Calculated properties

Crystal & Method & Remark & Result \\
\hline
Al(001) on KMgF3(110) (cubic perovskite structure) & r2SCAN+rVV10 with HSE06 band edges & - & electron barrier 2.50 eV \\
I4/mmm TiGa3(112) on 4H SiC(11-20) & r2SCAN+rVV10 with HSE06 band edges & this method failed a lab check: a barrier's change between two metals on one substrate & electron barrier 1.58 eV; hole barrier 1.57 eV \\
P6/mmm BaAg5(0001) on P-4m2 AlGaAs2(100) [zincblende (110)] & r2SCAN+rVV10 with HSE06 band edges & this method failed a lab check: a barrier's change between two metals on one substrate & electron barrier 1.10 eV; hole barrier 0.65 eV \\
titanium(10$\bar{1}$1)–molybdenum diselenide monolayer interface & r2SCAN+rVV10 with HSE06 band edges & the sheet didn't stay whole; this method failed a lab check: a barrier's change between two contacts, against spectra & electron barrier 0.943 eV; hole barrier 0.863 eV \\
P4/nmm ZrSiSe(001) on Pm-3m KMgH3(100) & r2SCAN+rVV10 with HSE06 band edges & this method failed a lab check: a barrier's change between two metals on one substrate & electron barrier 3.02 eV; hole barrier 0.60 eV \\
Yb on α-Ga2O3(0001) & r2SCAN with HSE06 band edges & this method failed its lab check & electron barrier -0.32 eV; hole barrier 4.94 eV \\
amorphous Ti0.6Hf0.4O2 on monolayer WSe2 & r2SCAN with hybrid band edges & a learned potential made the glass; this method failed its lab check & electron barrier -0.011 eV; hole barrier 3.162 eV \\
V(110) on TiO2(101) (rutile structure) & r2SCAN+rVV10 with HSE06 band edges & - & electron barrier 0.44 eV \\